DFT-r2SCAN gives a Ga atom (bonded to 4 O; 2.94 Å from the defect) at an O vacancy holding one H (charge -1; as H on metal; the missing O was bonded to 1 Ga and 2 Zn; nearest metals Zn at 1.5 Å, Zn at 2.1 Å, Ga at 2.7 Å, Ga at 2.9 Å and Ga at 3.4 Å) in a-GaZnO (Ga:Zn = 1:1) (remark: not checked against measurements; a learned potential made the glass; metals trap two of the electrons; without the cell's charged background, about 0.2 eV higher per unit of positive charge; with the core hole its sign may differ) a ΔEB(Ga 1s, initial state) with respect to the pristine-film Ga average of 0.20 eV and a change in the atom's initial-state Ga 1s binding energy on introducing the defect of -0.24 eV.

DFT-r2SCAN predicts that a Ga atom (bonded to 4 O; 2.78 Å from the defect) at interstitial H (charge -1; as a hydroxyl; nearest metals Ga at 2.5 Å, In at 2.6 Å, Ga at 2.8 Å, In at 2.9 Å and Ga at 2.9 Å) in a-InGaO (In:Ga = 1:2) (remark: not checked against measurements; a learned potential made the glass; metals trap two of the electrons, and in HSE06 such forms are almost never as stable as charge +1; includes a lasting rearrangement of the glass; without the cell's charged background, about 0.2 eV higher per unit of positive charge; with the core hole its sign may differ) has a ΔEB(Ga 1s, initial state) with respect to the pristine-film Ga average of 0.15 eV and a change in the atom's initial-state Ga 1s binding energy on introducing the defect of 0.37 eV.

DFT-r2SCAN gives a Ga atom (bonded to 4 O; 3.10 Å from the defect) at an O vacancy with one H 3.7 Å away (charge -1; as H on metal; the missing O was bonded to 1 In and 2 Ga; the metals nearest to the vacant site are In at 1.5 Å, In at 2.0 Å, In at 2.4 Å, In at 3.3 Å and Ga at 3.3 Å) in a-InGaO (In:Ga = 1:1) (remark: not checked against measurements; a learned potential made the glass; it may ionize in a larger cell; metals trap two of the electrons, and in HSE06 such forms are almost never as stable as charge +1; without the cell's charged background, about 0.2 eV higher per unit of positive charge; with the core hole its sign may differ) a ΔEB(Ga 1s, initial state) with respect to the pristine-film Ga average of -0.10 eV and a change in the atom's initial-state Ga 1s binding energy on introducing the defect of 0.01 eV.

DFT-r2SCAN predicts that a Ga atom (bonded to 5 O; 3.39 Å from the defect) at an O vacancy holding one H (charge -1; as H on metal; the missing O was bonded to 3 Ga; nearest metals Ga at 1.8 Å, Ga at 1.8 Å, Ga at 2.6 Å, Ga at 3.4 Å and Ga at 3.5 Å) in a-InGaO (In:Ga = 1:5) (remark: not checked against measurements; a learned potential made the glass; metals trap two of the electrons, and in HSE06 such forms are almost never as stable as charge +1; includes a lasting rearrangement of the glass; without the cell's charged background, about 0.2 eV higher per unit of positive charge; with the core hole its sign may differ) has a ΔEB(Ga 1s, initial state) with respect to the pristine-film Ga average of -0.36 eV and a change in the atom's initial-state Ga 1s binding energy on introducing the defect of -0.07 eV.

DFT-r2SCAN gives a Ga atom (bonded to 4 O; 3.73 Å from the defect) (the higher in shift of 2 such) at an O vacancy holding one H (charge -1; as H on metal; the missing O was bonded to 3 Ga; nearest metals Ga at 1.6 Å, Ga at 1.7 Å, Ga at 2.2 Å, Zn at 3.3 Å and Ga at 3.5 Å) in a-GaZnO (Ga:Zn = 2:1) (remark: not checked against measurements; a learned potential made the glass; metals trap two of the electrons; without the cell's charged background, about 0.2 eV higher per unit of positive charge; with the core hole its sign may differ) a ΔEB(Ga 1s, initial state) with respect to the pristine-film Ga average of -0.12 eV and a change in the atom's initial-state Ga 1s binding energy on introducing the defect of -0.31 eV.

DFT-r2SCAN gives a Ga atom (bonded to 6 O; 3.18 Å from the defect) at an O vacancy holding one H (charge -1; as H on metal; the missing O was bonded to 3 Ga; nearest metals Ga at 1.7 Å, Ga at 1.7 Å, Ga at 2.0 Å, Ga at 3.3 Å and Ga at 3.3 Å) in non-crystalline Ga2O3 (remark: not checked against measurements; a learned potential made the glass; metals trap two of the electrons; without the cell's charged background, about 0.2 eV higher per unit of positive charge; with the core hole its sign may differ) a ΔEB(Ga 1s, initial state) with respect to the pristine-film Ga average of -0.62 eV and a change in the atom's initial-state Ga 1s binding energy on introducing the defect of -0.01 eV.

DFT-r2SCAN gives a Ga atom (bonded to 4 O; 3.39 Å from the defect) at two interstitial H from a split H2 (charge 0; as one H on metal and a hydroxyl; the metals nearest to either H are Zn at 1.7 Å, In at 2.1 Å, Zn at 2.5 Å, Zn at 2.5 Å and In at 2.7 Å) in amorphous InGaZnO4 generated with a cooling rate of 270 K/ps (remark: not checked against measurements; a learned potential made the glass; with the core hole its sign may differ) a ΔEB(Ga 1s, initial state) with respect to the pristine-film Ga average of -0.21 eV and a change in the atom's initial-state Ga 1s binding energy on introducing the defect of -0.14 eV.

DFT-r2SCAN predicts that a Ga atom (bonded to 5 O; 3.57 Å from the defect) at an O vacancy holding one H (charge +1; as H on metal; the missing O was bonded to 3 Ga; nearest metals Ga at 1.8 Å, Ga at 1.8 Å, Ga at 2.0 Å, Zn at 2.9 Å and Ga at 3.0 Å) in a-GaZnO (Ga:Zn = 5:1) (remark: not checked against measurements; a learned potential made the glass; without the cell's charged background, about 0.2 eV higher per unit of positive charge; with the core hole its sign may differ) has a ΔEB(Ga 1s, initial state) with respect to the pristine-film Ga average of 0.01 eV and a change in the atom's initial-state Ga 1s binding energy on introducing the defect of 0.06 eV.

DFT-r2SCAN predicts that a Ga atom (neighbours O at 1.88, 1.90 and 1.90 Å; H at 1.53 Å; nearest metal Ga at 3.06 Å; 1.53 Å from the defect) at interstitial H (charge -1; as H on metal; nearest metals Ga at 1.5 Å, Ga at 2.4 Å, Ga at 2.8 Å, Ga at 3.1 Å and Ga at 3.3 Å) in a-InGaZnO (In:Ga:Zn = 2:3:1) (remark: not checked against measurements; a learned potential made the glass; usually not the lowest form at this charge; includes a lasting rearrangement of the glass; without the cell's charged background, about 0.2 eV higher per unit of positive charge; with the core hole its sign may differ) has a ΔEB(Ga 1s, initial state) with respect to the pristine-film Ga average of 0.04 eV and a change in the atom's initial-state Ga 1s binding energy on introducing the defect of -0.50 eV.